Calculated properties

Pt4S [P-42_1c]; PET-OMat-S (machine-learned potential) (remark: without LO-TO splitting); highest-frequency Γ mode without LO–TO splitting 291 cm⁻¹